According to DFT-r2SCAN, wurtzite AlN with Gd on 8.33% of the cation sites ((0001) film at -3% biaxial strain, one quasi-random Al44Gd4N48 cell, uniform polarization reversal through the layered hexagonal structure) has a Ps = ΔP/2 along the c axis of 142.0 μC/cm².